First-principles data

* FeNi5 in P-3m1, no. 164: PET-OMat-S (machine-learned potential) atomic volume 10.9 Å³ per atom